Simulation summary

Formula & Symmetry & Case & Theory & Voronoi spin population of the atom [electrons] \\
\hline
diamond cubic Si & Fd-3m & interstitial C, charge -1, spin 1/2, about Cs symmetry, nucleus: Si with 4 Si at 2.32 to 2.36 Å, 3.68 Å from the atom with the most spin, mean of 2 alike & PBEsol on HSE06 geometries & 0.025 \\